Calculated properties

## self-trapped holes (a peroxide at charge +2) in amorphous In-Zn oxide (In:Zn = 5:1), on atoms within a few Å of an O site at the top of the valence band, originally bonded to Zn at 1.90 Å, In at 2.09 Å, In at 2.22 Å, Fermi level at the conduction band minimum, against the perfect film
HSE06 results
remark: a learned potential made the glass; not checked against measurements, and a related check on crystals missed; one site in one model
defect formation energy, q = +2: 1.81 eV

## gaseous PbCl, name: lead monochloride
ωB97M-V//ωB97X-D3(BJ) results
energy of the relaxed cation relative to the cation at the neutral geometry: -0.08 eV
ΔE for anion relaxation from the neutral equilibrium structure: -0.13 eV